Computed values

According to RPBE on rescaled PBEsol geometries, the C adatom on the (100) surface of TiN (Fm-3m, #225) (unreconstructed, with the step along [010], on the vicinal (501) surface with terraces 10.5 Å wide, one C per 8.4 Å of step, with C at the step, bonded to 1 N of the step's edge and 1 Ti of the step's edge) (remark: not checked against measurements; a single point with large forces left, so relaxing it would change the energy; the surface rearranges with the guest at the step, so a lower structure may exist) has an energy relative to the most stable terrace site of -1.49 eV.